Simulation summary

Task: estimate the r2SCAN meta-GGA result for N on Si's site next to Se on Si's site in diamond cubic Si in Fd-3m (charge 0, C3v symmetry, atom: the defect's N, with 3 Si as neighbours) (remark: a nearby empty level may soften the modes too much).
Answer: Einstein frequency along the stiffest axis (all other atoms fixed) 611 cm-1, single-atom vibrational frequency along the axis of intermediate stiffness with all other atoms frozen 604 cm-1 and lowest principal Einstein frequency of the atom with the rest of the lattice held fixed 346 cm-1

Task: estimate the r2SCAN meta-GGA result for C on O's site next to interstitial H in monoclinic ZrO2 in P21/c (charge +3, at a 3-fold site of O, C1 symmetry, atom: the defect's C, with 1 H, 2 O and 3 Zr as neighbours).
Answer: Einstein frequency along the stiffest axis (all other atoms fixed) 1070 cm-1, single-atom vibrational frequency along the axis of intermediate stiffness with all other atoms frozen 824 cm-1 and lowest principal Einstein frequency of the atom with the rest of the lattice held fixed 672 cm-1

Task: estimate the r2SCAN meta-GGA result for hydrogen in an interstitial position adjacent to hydrogen in an interstitial position in zinc-blende GeSi (an ordered alloy, charge 0, C2v symmetry, atom: one of the defect's two H, with 1 H as neighbours).
Answer: Einstein frequency along the stiffest axis (all other atoms fixed) 2798 cm-1, single-atom vibrational frequency along the axis of intermediate stiffness with all other atoms frozen 517 cm-1 and lowest principal Einstein frequency of the atom with the rest of the lattice held fixed 446 cm-1

Task: estimate the r2SCAN meta-GGA result for interstitial oxygen in IGZO in P2/m (Ga and Zn ordered in rows, charge -2, C1 symmetry, atom: the defect's O, with 1 Ga and 3 Zn as neighbours) (remark: the defect has a further local mode, which wasn't calculated; may depend on the cell's size and k-points).
Answer: Einstein frequency along the stiffest axis (all other atoms fixed) 597 cm-1, single-atom vibrational frequency along the axis of intermediate stiffness with all other atoms frozen 471 cm-1 and lowest principal Einstein frequency of the atom with the rest of the lattice held fixed 415 cm-1

Task: estimate the r2SCAN meta-GGA result for a tantalum substitutional on hafnium adjacent to nitrogen in an interstitial position in monoclinic hafnia in P2_1/c (charge 0, at a 3-fold site of O, C1 symmetry, atom: the defect's N, with 1 O, 1 Ta and 2 Hf as neighbours).
Answer: Einstein frequency along the stiffest axis (all other atoms fixed) 795 cm-1, single-atom vibrational frequency along the axis of intermediate stiffness with all other atoms frozen 577 cm-1 and lowest principal Einstein frequency of the atom with the rest of the lattice held fixed 440 cm-1

Q: What does r2SCAN meta-GGA give for an aluminum substitutional on silicon adjacent to a carbon substitutional on silicon in quartz (silicon dioxide) in P3_221 (charge 0, C1 symmetry, atom: the defect's C, with 3 O as neighbours)?
A: The Einstein frequency along the stiffest axis (all other atoms fixed) is 1384 cm-1, the single-atom vibrational frequency along the axis of intermediate stiffness with all other atoms frozen is 1202 cm-1 and the lowest principal Einstein frequency of the atom with the rest of the lattice held fixed is 692 cm-1.

Task: estimate the RPBE at r2SCAN's lattice result for B on Be's site next to Li on Be's site in wurtzite BeO in P63mc (charge 0, Cs symmetry, atom: the defect's B, with 4 O as neighbours).
Answer: Einstein frequency along the stiffest axis (all other atoms fixed) 896 cm-1

Q: What does r2SCAN meta-GGA give for carbon on the silicon site adjacent to a magnesium substitutional on silicon in 4H-silicon carbide (4H polytype, charge 0, C1 but nearly Cs symmetry, atom: the defect's C, with 3 C as neighbours) (remark: the ground state's spin is unsure)?
A: The Einstein frequency along the stiffest axis (all other atoms fixed) is 982 cm-1, the single-atom vibrational frequency along the axis of intermediate stiffness with all other atoms frozen is 798 cm-1 and the lowest principal Einstein frequency of the atom with the rest of the lattice held fixed is 611 cm-1.

Q: What does r2SCAN meta-GGA give for hydrogen in an interstitial position adjacent to hydrogen in an interstitial position in hexagonal lanthana (charge +2, at a 4-fold site of O, C1 but nearly Cs symmetry, atom: one of the defect's two H, with 1 O and 3 La as neighbours)?
A: The Einstein frequency along the stiffest axis (all other atoms fixed) is 3021 cm-1, the single-atom vibrational frequency along the axis of intermediate stiffness with all other atoms frozen is 1190 cm-1 and the lowest principal Einstein frequency of the atom with the rest of the lattice held fixed is 976 cm-1.

Task: estimate the r2SCAN meta-GGA result for a carbon substitutional on silicon adjacent to hydrogen in an interstitial position in beta-silicon nitride (charge -1, Cs symmetry, atom: the defect's C, with 1 H and 3 N as neighbours) (remark: the defect has a further local mode, which wasn't calculated).
Answer: Einstein frequency along the stiffest axis (all other atoms fixed) 1100 cm-1, single-atom vibrational frequency along the axis of intermediate stiffness with all other atoms frozen 877 cm-1 and lowest principal Einstein frequency of the atom with the rest of the lattice held fixed 716 cm-1

Q: What does r2SCAN meta-GGA give for a nitrogen substitutional on oxygen adjacent to an oxygen vacancy defect in alpha-aluminum oxide in R-3c (charge -1, C1 symmetry, atom: the defect's N, with 4 Al as neighbours)?
A: The Einstein frequency along the stiffest axis (all other atoms fixed) is 849 cm-1, the single-atom vibrational frequency along the axis of intermediate stiffness with all other atoms frozen is 737 cm-1 and the lowest principal Einstein frequency of the atom with the rest of the lattice held fixed is 563 cm-1.

Task: estimate the r2SCAN meta-GGA result for a carbon substitutional on oxygen adjacent to a germanium substitutional on indium in bixbyite indium(III) oxide in Ia-3 (charge +3, C1 symmetry, atom: the defect's C, with 2 O and 1 Ge as neighbours).
Answer: Einstein frequency along the stiffest axis (all other atoms fixed) 1181 cm-1, single-atom vibrational frequency along the axis of intermediate stiffness with all other atoms frozen 1105 cm-1 and lowest principal Einstein frequency of the atom with the rest of the lattice held fixed 579 cm-1